Computed values

Q: What does hybrid DFT (HSE06) give for chalcopyrite CuAlSe2 in I-42d (+1% biaxial strain in the (100) plane)?
A: The computed smallest direct gap is 2.253 eV.
When unstrained CuAlSe2 (I-42d) is measured, the band gap is 2.7 eV.

Task: estimate the TPSSh result for TiSi2C3 in Pmm2.
Answer: computed smallest direct gap 2.043 eV

Task: estimate the r²SCAN+D3(BJ) result for monoclinic B2ClBr5 in Pm (under 4 GPa pressure).
Answer: computed smallest direct gap 3.837 eV

Q: What does HSE12 give for triclinic AgTeO in P1 (-3% equibiaxial strain in (001))?
A: The computed smallest direct gap is 1.844 eV.

Task: estimate the DFT (r2SCAN) result for BeZn3O4 in I-42m (at 5 GPa).
Answer: computed smallest direct gap 2.213 eV

Q: What does DFT (r2SCAN) give for SrS3 in Aea2?
A: The computed smallest direct gap is 1.363 eV.

Q: What does DFT (r2SCAN) give for trigonal PbMg3SeTe3 in P3m1 (same cell size and shape as HgMg3SeTe3)?
A: The computed smallest direct gap is 2.021 eV.

Task: estimate the ωB97X result for rhombohedral CaMgTe2 in R-3m (-3.6% equibiaxial strain in (0001)).
Answer: computed smallest direct gap 7.450 eV

Q: What does DFT (r2SCAN) give for cubic VPtGa in F-43m?
A: The computed smallest direct gap is 0.602 eV.

Task: estimate the DFT-PBEsol result for orthorhombic TiSi4C5 in Imm2.
Answer: computed smallest direct gap 1.181 eV

Task: estimate the hybrid DFT (HSE06) result for cubic RbCs2Bi in Fm-3m.
Answer: computed smallest direct gap 0.911 eV

Q: What does DD-RSH-CAM give for trigonal AgTlGeF6 in P312?
A: The computed smallest direct gap is 8.191 eV.

Task: estimate the HSEsol+SOC result for trigonal Cd2HgZn3S6 in P3m1 (+1% equibiaxial strain in (10-10)).
Answer: computed smallest direct gap 1.653 eV

Task: estimate the mTASK result for cubic BaCaAuSb in F-43m.
Answer: computed smallest direct gap 1.646 eV

Task: estimate the hybrid DFT (HSE06) result for zinc-blende CdS in F-43m.
Answer: computed smallest direct gap 2.134 eV
Experiment gives it a band gap of 2.42 eV (sphalerite, 298 K).

Q: What does GW (G₀W₀@HSE06) give for trigonal BTe in P-3m1?
A: The computed smallest direct gap is 3.737 eV.